[DFT-LDA] trigonal CaAg2Se2 (P-3m1): calculated smallest direct gap = 0.315 eV
[HSE06 hybrid DFT] orthorhombic SrSn4Se5 (Immm): ΔHf = -0.75 eV per atom
[DFT (PBEsol)] orthorhombic BaNiSO (Cmcm): DOS within ~0.4 eV of EF = 0.712 states/eV per atom, highest Γ-point phonon frequency of the simulation cell = 528.9 cm-1
[r2SCAN meta-GGA] NaZnAs (P4/nmm): ΔHf = -0.54 eV per atom
[r2SCAN meta-GGA] cubic Pt3Rh (Pm-3m): average volume per atom = 14.9 Å³/atom
[PET-OMat-S (machine-learned potential)] rhombohedral CaGeTe2 (R-3m): ΔHf = -0.81 eV per atom
[DFT (PBEsol)] Fe2Ni2Ga (R-3m): calculated bandgap = 0.00 eV
[DFT (PBEsol)] Mn3Pt (Pm-3m), +3% biaxial strain in the (110) plane, other dimensions held (remark: doubtful; without LO-TO splitting): top zone-centre optical mode = 274 cm-1
[PET-OMAD-S (machine-learned potential)] SnSi5 (P3m1): average volume per atom = 22.1 Å³/atom
[HSE06 hybrid DFT] orthorhombic Tl2PdCl3Br (Amm2), +0.8% strain applied along the [001] axis: calculated bandgap = 1.97 eV
[r2SCAN+D3(BJ)] orthorhombic HfZr3Au4Al4 (Imm2): ΔHf = -0.67 eV per atom
[M08-SO] Hf2ZrSnSe8 (P3m1), +3.6% shear strain between [11-20] and [0001]: calculated bandgap = 2.90 eV
[r2SCAN meta-GGA] Cs2SCl4Br2 (I4/mmm): frequency of the lowest Γ-point optical mode (negative values denote imaginary frequencies) = 44.98 cm-1, mean high-frequency relative permittivity = 3.564, long-wavelength index of refraction (isotropic average) = 1.888, signed birefringence (nε − nω) = 0.116
[r2SCAN+D3(BJ)] Ti3Se5Te (P3m1), on the lattice of Zr3Se5Te: frequency of the lowest Γ-point optical mode (negative values denote imaginary frequencies) = 14.04 cm-1
[r2SCAN meta-GGA] BaZrP2O8 (P-3m1) (remark: without LO-TO splitting): top zone-centre optical mode = 1207 cm-1
[DFT (PBEsol)] trigonal BaSrZn2SiGa (P3m1), lattice parameters set to BaSrZn2SiSn values: phonon-induced electrical resistivity parallel to the basal plane at 300 K = 57.82 micro-ohm cm, phonon resistivity ρph parallel to c at T = 300 K = 143.9 micro-ohm cm, λe-ph = 0.488, mean free path le of conduction electrons at 300 K = 3.480 nm